Computed values

At the r2SCAN meta-GGA level, Ru3Sc2Si4 (space group C2/c, No. 15) shows a n(Sc 3d) per atom summed over filled states of 1.9, a centre of gravity of the occupied Sc 3d states with respect to the Fermi energy of -2.43 eV, a n(Ru 4d) per atom summed over filled states of 7.5, a centre of gravity of the occupied Ru 4d states with respect to the Fermi energy of -2.93 eV, a n(Si 3p) per atom summed over filled states of 2.8 and a centre of gravity of the occupied Si 3p states with respect to the Fermi energy of -4.09 eV. According to r2SCAN meta-GGA, Au2CaSr2 (space group P4/mbm, No. 127) has an interband ε2 at 0.5 eV of 55, an interband ε2 at 0.75 eV of 52, an interband ε2 at 1 eV of 41, an interband ε2 at 1.25 eV of 29, an interband ε2 at 1.5 eV of 17 and an interband ε2 at 2 eV of 9.1. According to r2SCAN meta-GGA, the 193Ir Mössbauer spectrum of Cs2Cu2IrO6 (space group R-3m) has an isomer shift (IS) at the Ir site relative to Ir metal of 0.93 mm/s. According to r2SCAN meta-GGA, NiCoFe6 (space group R-3m, No. 166) has an interband ε2 at 0.5 eV of 23, an interband ε2 at 0.75 eV of 37, an interband ε2 at 1 eV of 51, an interband ε2 at 1.25 eV of 30, an interband ε2 at 1.5 eV of 24 and an interband ε2 at 2 eV of 21. At the r2SCAN meta-GGA level, Zn4CuNi3 (space group I4/mmm, No. 139) shows an optical absorption per unit volume of a small spherical particle in water between 400 and 700 nm of 22 μm²/μm³ and an optical absorption per unit volume of a small spherical particle in water between 700 and 1350 nm of 5.2 μm²/μm³. At the r2SCAN meta-GGA level, TiHfMg (space group P4/nmm, No. 129) shows a Drude plasma frequency of 2.83 eV, a square root of the mean-square Fermi velocity of 3.16 ×10⁵ m/s, a ρλ of 21.8 ×10⁻¹⁶ Ω m², a lowest plasma frequency ωp of 1.65 eV, a maximum plasma frequency of 3.26 eV and a product of bulk resistivity and mean free path (ρ0λ) along the optimal axis of 16.1 ×10⁻¹⁶ Ω m². At the r2SCAN meta-GGA level, AlMg3La4 (space group R-3m, No. 166) shows a minimum La–Al interatomic distance of 3.31 Å and a minimum La–Mg interatomic distance of 3.34 Å. At the r2SCAN meta-GGA level, Rh4FeHf5 (space group P4/mmm, No. 123) shows a shear modulus G of 46.4 GPa, a Young's modulus of elasticity of 128 GPa, a lateral contraction ratio ν of 0.38, a crystal density of 13.3 g/cm³, a bulk modulus of 176 GPa and an AU of 1.0.